Calculated properties

MgZn2Se2Te (space group Cmc21, No. 36)
functional: r²SCAN
formation energy from the elements: -0.94 eV atom⁻¹

Nb2W3MoC6 (space group Pmm2)
functional: r²SCAN
formation energy from the elements: -0.22 eV atom⁻¹

Mg2Ir3Sb (space group P-3m1, No. 164)
functional: r²SCAN+SOC
remark: doubtful: it includes the strain energy of another functional's geometry
formation energy from the elements: -0.32 eV atom⁻¹

BeZnSnGeP4 (space group I-4)
functional: r²SCAN
formation energy from the elements: -0.28 eV atom⁻¹